First-principles data

C10H10Cl2N2O4 (P21/c)
functional: r2SCAN+rVV10
electron mass (along b): 1.1 m_e
electron mass (along c): 13 m_e